DFT results

Compound & Space group & System & Method & Result \\
\hline
neodymium copper germanide NdCuGe & I41md, tetragonal & - & r2SCAN meta-GGA & shear elastic modulus 45 GPa; elastic modulus (E) 116 GPa \\
SrLa4Al6O16 & Pm & neutral O vacancy & r2SCAN meta-GGA & vacancy-induced change in total magnetic moment 0.00 μB \\